Computed values

When trigonal Co2Ni (0001) [P-3m1, #164] (18.0 Å film) is calculated with DFT (LDA) (remark: doubtful: it includes the strain energy of another functional's geometry), the specific surface energy is 2.95 J m⁻².